DFT results

baddeleyite (zirconia), manganese substituting for zirconium, charge 0, spin 3/2, about C1 symmetry, nucleus: Mn with 6 O at 1.84 to 2.16 Å, part of the defect and with the most spin by HSE (remark: transition-metal guests' couplings missed their lab check; the orbital term is left out, and may be large) => smallest-magnitude principal value of the ⁵⁵Mn hyperfine tensor -115 MHz, ⁵⁵Mn principal HFCC A_ii (intermediate in magnitude) -128 MHz, largest-magnitude principal value of the ⁵⁵Mn hyperfine tensor -131 MHz, core-polarization (CP) term of the ⁵⁵Mn isotropic HFCC -266 MHz
gallium nitride, fluorine substituting for nitrogen neighboring manganese substituting for gallium, charge -1, spin 5/2, about C1 symmetry, nucleus: Mn with 3 N at 2.04 to 2.09 Å and 1 F at 2.09 Å, part of the defect and with the most spin by HSE (remark: transition-metal guests' couplings missed their lab check; the orbital term is left out, and may be large) => smallest-magnitude principal value of the ⁵⁵Mn hyperfine tensor -89.5 MHz, ⁵⁵Mn principal HFCC A_ii (intermediate in magnitude) -90.0 MHz, largest-magnitude principal value of the ⁵⁵Mn hyperfine tensor -99.0 MHz, core-polarization (CP) term of the ⁵⁵Mn isotropic HFCC -225 MHz
zinc-blende SiGe (F-43m), Mn on Si's site, an ordered alloy, charge 0, spin 3/2, about C3v symmetry, nucleus: Mn with 4 Ge at 2.45 to 2.51 Å, part of the defect and with the most spin by HSE (remark: transition-metal guests' couplings missed their lab check; may be spin-contaminated; sensitive to the k-mesh; the orbital term is left out, and may be large) => smallest-magnitude principal value of the ⁵⁵Mn hyperfine tensor -26.7 MHz, ⁵⁵Mn principal HFCC A_ii (intermediate in magnitude) -66.9 MHz, largest-magnitude principal value of the ⁵⁵Mn hyperfine tensor -66.9 MHz, core-polarization (CP) term of the ⁵⁵Mn isotropic HFCC -348 MHz
anatase (titanium dioxide), manganese substituting for titanium, charge 0, spin 3/2, about D2d symmetry, nucleus: Mn with 6 O at 1.89 to 1.90 Å, part of the defect and with the most spin by HSE (remark: transition-metal guests' couplings missed their lab check; the orbital term is left out, and may be large) => smallest-magnitude principal value of the ⁵⁵Mn hyperfine tensor -129 MHz, ⁵⁵Mn principal HFCC A_ii (intermediate in magnitude) -130 MHz, largest-magnitude principal value of the ⁵⁵Mn hyperfine tensor -130 MHz, core-polarization (CP) term of the ⁵⁵Mn isotropic HFCC -250 MHz